{"compound": "La₅P₄S", "space_group": "I4/mmm", "system": "(110) surface plane, d_slab = 11.9 Å", "method": "r2SCAN+SOC", "vacuum work function [eV]": 2.95}
{"compound": "PtNi₂Cu₄", "space_group": "R3m", "system": "iron atom occupying a nickel lattice site (site 1 of 2), x_Fe = 12.5%", "method": "r²SCAN", "remark": "doubtful", "spin polarization around the Fermi energy [%]": -35.09, "net μ_spin per cell [μB]": 5.566}